{"compound": "CuInSiSe₄", "space_group": "I4̄, #82", "system": "point defect B_Si, site fraction 1/5", "method": "r2SCAN", "ΔE_sub [eV]": 1.67}
{"compound": "Cs₂NaTlF₆", "space_group": "Fm3̄m, #225", "system": "point defect Si_Tl, site fraction 1/4", "method": "PBEsol", "ΔE_sub [eV]": -5.69}
{"compound": "PtPd₃In₄", "space_group": "R3, #146", "system": "point defect Co_Pd, site fraction 1/12", "method": "MACE-MPA-0 (machine-learned potential)", "ΔE_sub [eV]": 1.57}
{"compound": "Nb₆FeSn", "space_group": "Pm3̄, #200", "system": "point defect Zn_Fe, site fraction 1/4", "method": "rev-vdW-DF2", "remark": "doubtful: it includes the strain energy of another functional's geometry", "ΔE_sub [eV]": -0.25}
{"compound": "layered lithium niobite", "system": "point defect Zn_Li, site fraction 1/8", "method": "TM", "remark": "doubtful: it includes the strain energy of another functional's geometry", "ΔE_sub [eV]": 4.49}
{"compound": "MoPtNi₂", "space_group": "Pnma, #62", "system": "point defect Au_Pt, site fraction 1/8", "method": "vdW-DF2", "remark": "doubtful: it includes the strain energy of another functional's geometry", "ΔE_sub [eV]": 1.26}
{"compound": "hexagonal tricobalt nitride", "system": "point defect As_Co, site fraction 1/18", "method": "r2SCAN", "remark": "doubtful", "ΔE_sub [eV]": 0.90}
{"compound": "BiSb₃Se₆", "space_group": "P2₁/m, #11", "system": "point defect Br_Se (site 4 of 6), site fraction 1/24", "method": "HSE06", "remark": "doubtful: it includes the strain energy of another functional's geometry", "ΔE_sub [eV]": 0.27}
{"compound": "In5GaN6", "space_group": "R3", "system": "O substituting for N (site 4 of 4), 1 in 12", "method": "MACE-MPA-0+D3(BJ) (machine-learned potential)", "ΔE_sub [eV]": -2.46}
{"compound": "ZrPS", "space_group": "C2/m, #12", "system": "point defect Br_S, site fraction 1/10", "method": "rMS-RPBEl", "remark": "doubtful: it includes the strain energy of another functional's geometry", "ΔE_sub [eV]": 0.49}
{"compound": "BaCa2MgSe4", "space_group": "Cmcm", "system": "Te substituting for Se (next to 4 Ca), 1 in 16", "method": "PBEsol", "ΔE_sub [eV]": 0.64}
{"compound": "In₃AlAs₂Sb₂", "space_group": "Cm, #8", "system": "point defect Si_Sb (site 1 of 4), site fraction 1/8", "method": "HSE06", "remark": "doubtful: it includes the strain energy of another functional's geometry", "ΔE_sub [eV]": 1.45}
{"compound": "MgScNb₂N₄", "space_group": "P2/m, #10", "system": "point defect O_N (next to 2 Mg, 3 Nb and 1 Sc), site fraction 1/16", "method": "HSE06", "remark": "doubtful: the cells may differ in a second way, such as a distortion that only some of them made, so their differences needn't come from the stated change", "ΔE_sub [eV]": -3.15}
{"compound": "D019 WCo₃", "space_group": "P6₃/mmc, #194", "system": "point defect Al_Co, site fraction 1/18", "method": "PBEsol", "ΔE_sub [eV]": -0.02}
{"compound": "M-type gadolinium tantalate", "system": "point defect Zr_Gd, site fraction 1/4", "method": "r2SCAN", "ΔE_sub [eV]": 2.25}
{"compound": "SrB₂S₄", "space_group": "R3̄, #148", "system": "point defect P_S (2-fold site), site fraction 1/24", "method": "SevenNet-0 (machine-learned potential)", "remark": "doubtful: it relaxed to a cell whose proportions differ from the given one's by over 8%", "ΔE_sub [eV]": 1.54}
{"compound": "NaLaHf₂O₆", "space_group": "Imm2, #44", "system": "point defect Zr_Hf, site fraction 1/8", "method": "r2SCAN", "remark": "doubtful", "ΔE_sub [eV]": 0.28}
{"compound": "Ba₂InTaO₆ (barium indium tantalate)", "space_group": "Fm3̄m, #225", "system": "point defect Lu_Ba, site fraction 1/8", "method": "HSE06", "ΔE_sub [eV]": 2.55}
{"compound": "AuAg₂", "space_group": "Immm, #71", "system": "point defect Cu_Au, site fraction 1/9", "method": "SevenNet-l3i5 (machine-learned potential)", "ΔE_sub [eV]": 0.46}
{"compound": "Sc₂RhGa₈", "space_group": "Cmmm, #65", "system": "point defect Y_Sc, site fraction 1/6", "method": "HSE06", "remark": "doubtful: it includes the strain energy of another functional's geometry", "ΔE_sub [eV]": -0.14}
{"compound": "Cd₃Zn₃SeTe₅", "space_group": "P1, #1", "system": "point defect In_Cd (site 2 of 3), site fraction 1/6", "method": "r2SCAN", "remark": "doubtful", "ΔE_sub [eV]": 0.98}
{"compound": "Zr₄CoNi₃", "space_group": "Pmm2, #25", "system": "point defect Y_Zr (next to 4 Co and 3 Ni), site fraction 1/16", "method": "r2SCAN", "ΔE_sub [eV]": 0.70}
{"compound": "Ag₃Cu", "space_group": "P6̄m2, #187", "system": "point defect Ni_Cu, site fraction 1/9", "method": "PBEsol", "remark": "doubtful", "ΔE_sub [eV]": 0.18}
{"compound": "MgHg₃Zn₂S₆", "space_group": "Cm, #8", "system": "point defect As_S (next to 2 Hg and 2 Zn), site fraction 1/18", "method": "r2SCAN+D3(BJ)", "remark": "doubtful: it includes the strain energy of another functional's geometry", "ΔE_sub [eV]": 2.13}
{"compound": "Hf₂PdGe₂", "space_group": "P4/mbm, #127", "system": "point defect As_Ge, site fraction 1/12", "method": "r2SCAN", "ΔE_sub [eV]": 0.06}
{"compound": "TaW₃S₈", "space_group": "Imm2, #44", "system": "point defect As_S (site 4 of 4), site fraction 1/16", "method": "rMS-RPBEl", "remark": "doubtful: it includes the strain energy of another functional's geometry", "ΔE_sub [eV]": 1.85}
{"compound": "ZnGa2Se4", "space_group": "P-42m", "system": "As substituting for Se, 1 in 16", "method": "PET-OMat-S (machine-learned potential)", "ΔE_sub [eV]": 1.53}
{"compound": "CaZnIn", "space_group": "P31m, #157", "system": "point defect Ni_Zn, site fraction 1/9", "method": "PBEsol", "ΔE_sub [eV]": 0.37}
{"compound": "ScCd₃InO₆", "space_group": "R3m, #160", "system": "point defect Pb_In, site fraction 1/4", "method": "SCAN+rVV10", "remark": "doubtful: it includes the strain energy of another functional's geometry", "ΔE_sub [eV]": 2.06}
{"compound": "In₄GaP₂As₃", "space_group": "P1, #1", "system": "point defect Ge_P (next to 1 Ga and 3 In), site fraction 1/6", "method": "mBEEF", "remark": "doubtful: it includes the strain energy of another functional's geometry", "ΔE_sub [eV]": 1.49}
{"compound": "Eu₂MgSi₂O₇", "space_group": "P4̄2₁m, #113", "system": "point defect La_Eu, site fraction 1/8", "method": "SevenNet-l3i5 (machine-learned potential)", "ΔE_sub [eV]": 0.03}
{"compound": "TaV₃Mo₄", "space_group": "Pmmm, #47", "system": "point defect W_V (site 1 of 2), site fraction 1/12", "method": "r2SCAN+SOC", "ΔE_sub [eV]": 0.01}